First-principles data

Task: estimate the r2SCAN result for SrAlO3 [Pm-3m].
Answer: lattice constant a 3.797 Å, volumetric mass density 4.931 g/cm³, average nearest-neighbor distance 2.056 Å, shortest Al nearest-neighbour distance 1.899 Å and distance from aluminum to the furthest atom in its first coordination sphere 1.899 Å

Task: estimate the r2SCAN result for Sc2SiSe [P4/mmm].
Answer: lattice constant a 3.872 Å, c-axis lattice parameter 5.447 Å, volumetric mass density 4.006 g/cm³ and average nearest-neighbor distance 2.723 Å

Task: estimate the r2SCAN result for CaZrGeO₅ [C2/c] ((001) plane strained biaxially by +1.6%).
Answer: lattice constant a 6.951 Å, b-axis length 9.294 Å, c-axis lattice parameter 7.428 Å, volumetric mass density 4.312 g/cm³, average nearest-neighbor distance 1.887 Å and shortest Ge nearest-neighbour distance 1.757 Å

Task: estimate the r2SCAN result for ordered In₀.₅Al₀.₅Sb [P3m1].
Answer: lattice constant a 4.487 Å, c-axis lattice parameter 7.402 Å, volumetric mass density 4.958 g/cm³, average nearest-neighbor distance 2.719 Å, shortest Sb nearest-neighbour distance 2.681 Å and distance from antimony to the furthest atom in its first coordination sphere 2.839 Å

Task: estimate the r2SCAN result for Al₂PBi [I4̄2d] ([001] axis strained uniaxially by -3%).
Answer: lattice constant a 5.974 Å, c-axis lattice parameter 11.32 Å, volumetric mass density 4.832 g/cm³, average nearest-neighbor distance 2.471 Å, shortest Bi nearest-neighbour distance 2.716 Å and distance from bismuth to the furthest atom in its first coordination sphere 2.716 Å

Task: estimate the r2SCAN result for NiAs-type PtSn [P6₃/mmc] ((0001) plane strained biaxially by -0.75%).
Answer: lattice constant a 4.105 Å, c-axis lattice parameter 5.502 Å, volumetric mass density 12.98 g/cm³, average nearest-neighbor distance 2.740 Å, shortest Pt nearest-neighbour distance 2.740 Å and distance from platinum to the furthest atom in its first coordination sphere 2.751 Å
Experimentally, unstrained PtSn (NiAs type, P63/mmc) has a = 4.103, c = 5.428 Å. Experimentally, unstrained PtSn (niggliite, nickeline group, P63/mmc) has a density of 13.18 g/cm³.

Q: What does PBEsol give for LaNiO3 [R-3c]?
A: The lattice constant a is 5.411 Å, the c-axis lattice parameter is 12.94 Å, the volumetric mass density is 7.456 g/cm³, the average nearest-neighbor distance is 2.021 Å and the mean La–neighbor distance (9 nearest neighbors) is 2.597 Å.
Experimentally, it has a = 3.859 Å (perovskite, pseudocubic lattice parameter) and a density of 7.219 g/cm³ (rhombohedral).

Task: estimate the HSE06 result for ordered Mg₀.₂Cd₀.₄Zn₀.₄O [R3m] ((101̄0) plane strained biaxially by -2%).
Answer: lattice constant a 3.389 Å, c-axis lattice parameter 41.07 Å, volumetric mass density 5.736 g/cm³, average nearest-neighbor distance 1.992 Å, shortest Cd nearest-neighbour distance 2.132 Å and distance from cadmium to the furthest atom in its first coordination sphere 2.176 Å